MgCdZn₂O₄ in I4̄, copper substituting for cadmium, 1 in 5
functional: DFT-PBEsol
substitution energy: 1.72 eV

LaSn, (001) film, about 13 Å thick, with Eu for the outermost La
functional: HSEsol
net magnetization: 1.28 μ_B/atom